Simulation summary

Cs2Te2S (Pnma, No. 62), (201) surface
functional: r2SCAN
specific surface energy: 0.13 J/m2

MnPt3O8 (P2/m)
functional: HSE06
remark: the magnetic order is undecided
maximum local moment m_max: 2.60 μB
volume magnetization μ0M: 0.00 T
energy of the lowest non-ferromagnetic order relative to the ferromagnetic state: -1 meV per magnetic atom

ordered BeSe0.5S0.5 (Pmn21, No. 31)
functional: r²SCAN+rVV10
net magnetization: 0.00 μ_B/atom

barium cadmium antimonide BaCd2Sb2 (Pnma, No. 62)
functional: HSE06+D3
calculated band-gap energy: 0.69 eV

GeS2 (P-3m1, No. 164)
functional: HSE06+D3
E_f: -0.30 eV atom⁻¹
expt.: GeS2 (phase not stated): formation enthalpy -125.4 kJ/mol (298 K)

cubic perovskite BaSnO3
functional: derived from HSE06 and from r²SCAN's bands fitted to HSE06's (with spin-orbit coupling)
calculated band gap with SOC: 2.60 eV
expt.: band gap 3.0 eV (perovskite, approximate)

Na2GeS3 (Aea2, No. 41)
functional: r2SCAN
splitting between the lowest and next conduction bands at the conduction band minimum: 0.41 eV
minimum energy spacing between the highest and second-highest valence bands near the band edge: 0.08 eV
lowest hole effective mass in any crystal direction: 0.46 m_e
largest principal effective mass of holes: 4.24 m_e
depth of the highest opposite-spin valence state below the valence band maximum: 0.00 eV
energy separation between the highest and second-highest valence bands at the VBM k-point: 0.31 eV

anticotunnite Li2O
functional: HSE06
HSE06 lattice thermal conductivity in the a direction at 300 K from the phonon BTE: 4.11 W/(m K)
BTE-calculated LTC along the b axis at 300 K using HSE06: 3.91 W/(m K)
c-axis κl at T = 300 K obtained by solving the BTE at the HSE06 level: 3.50 W/(m K)
MFP below which phonons contribute 50% of κ_lat at 300 K (HSE06, BTE): 3.6 nm
mean phonon thermal conductivity κph at 300 K for isotopically pure material (Boltzmann transport, HSE06): 3.87 W/(m K)
relative weight of the four-phonon channel in the scattering of phonons that carry heat, from HSE06-based Boltzmann transport at 300 K: 18.0 %

Na2B3C3 (P63/mcm, No. 193)
functional: r2SCAN
G-modulus: 67 GPa
Young's modulus E: 170 GPa

gold rhodium oxide AuRhO2 (R-3m, No. 166)
functional: r2SCAN
density: 10.84 g cm⁻³
formation energy with respect to competing phases: 61 meV atom⁻¹
cohesive energy: 4.27 eV atom⁻¹

LiZr2RhIrCuSn2 (R3m, No. 160), temperature: 600, carriers: holes, doping: 19
functional: strained cells' stresses (r²SCAN+rVV10)
P-wave modulus M as provided to AMSET: 224 GPa

monazite-type ThSiO4
functional: MPB, on r²SCAN with the gap of HSE06
lower wavelength bound of a waveguide's anomalous-dispersion regime: 514 nm